Calculated properties

monoclinic HfVO$_{4}$ (hafnium vanadium oxide) in Pc by DFT (r2SCAN) → average bond length from Hf to its 7 closest atoms 2.126 Å